DFT results

compound  functional  specific interfacial energy [J/m^2]
interface between VSn$_2$ and AlGaN$_2$(000$\bar{1}$)  r2SCAN  1.64
interface between YC$_2$ and AlGaN$_2$(0001)  r2SCAN  0.73